Task: estimate the r2SCAN ΔSCF on r2SCAN+rVV10 geometries result for an F atom (bonded to Si; F-Si 1.63 Å) of intact adsorbed SiF4 on bare (-111) surface of monoclinic HfO2 (surface coverage 0.76 nm⁻²) (remark: not checked against measurements; at best metastable, as a reacted form is lower).
Answer: core-level F 1s binding-energy shift (relative to F bonded to Si in gaseous SiF4) -3.85 eV, initial-state part of the F 1s shift (relative to F bonded to Si in gaseous SiF4) -2.11 eV and final-state (screening) part of the F 1s shift (relative to F bonded to Si in gaseous SiF4) -1.74 eV